Computed values

FeCoB2 [#26]
functional: DFT (r2SCAN)
remark: doubtful: it includes the strain energy of another functional's geometry
energy of mixing from FeB and CoB in the Pnma structure: 22.53 meV/atom